DFT results

Task: estimate the r2SCAN+rVV10 result for Hf6Ge7Se7 [P4/nmm].
Answer: formation energy -0.98 eV per atom

Task: estimate the r2SCAN result for Rh4CoFe3 [Im-3m].
Answer: formation energy -0.18 eV per atom